DFT results

formula & symmetry & theory & energy of formation [eV/atom] \\
\hline
In$_3$ClF$_2$ & P2$_1$/m, #11 & r²SCAN+rVV10 & -1.6 \\